DFT results

Q: What does HSE06+D3(BJ) give for SiAsH (R3m) (remark: doubtful: it includes the strain energy of another functional's geometry)?
A: The formation energy per atom is 0.01 eV/atom.

Task: estimate the SCAN result for Sr2PtAu (#123).
Answer: formation energy per atom -0.88 eV/atom

Q: What does PET-OMat-S (machine-learned potential) give for Y3Mg (#221)?
A: The formation energy per atom is 0.02 eV/atom.

Task: estimate the RPA@r2SCAN result for ZrRhPtAu (Pmmm).
Answer: formation energy per atom -0.81 eV/atom

Task: estimate the HSE06 result for Mg4GeSe4S (#8).
Answer: formation energy per atom -1.16 eV/atom

Task: estimate the HSE06 result for Rh4SiP (#166).
Answer: formation energy per atom -0.97 eV/atom

Task: estimate the r²SCAN result for Ca2La4Sn2PN (#139).
Answer: formation energy per atom -1.05 eV/atom

Task: estimate the r2SCAN+rVV10 result for GeCdSn2SbAs3 (#8) (remark: doubtful: it includes the strain energy of another functional's geometry).
Answer: formation energy per atom 0.03 eV/atom

Q: What does LDA give for Hf2Zr4Ga3N3 (P1) (remark: doubtful: it includes the strain energy of another functional's geometry)?
A: The formation energy per atom is -1.36 eV/atom.

Q: What does HSE06 give for Rb2CN2 (rubidium carbodiimide) (#12)?
A: The formation energy per atom is -0.46 eV/atom.

Task: estimate the PBEsol result for YZrInGa (#216).
Answer: formation energy per atom -0.38 eV/atom

Task: estimate the r²SCAN result for Sr2AlNbO6 (P4/mmm).
Answer: formation energy per atom -3.24 eV/atom